Compound  Method  Remark  Barrier to pass through the sheet from where it lands [eV]
one Rh atom adsorbed on 6% biaxially tensile-strained free-standing pristine graphene  RPBE on r²SCAN+rVV10 geometries  not checked against measurements  4.47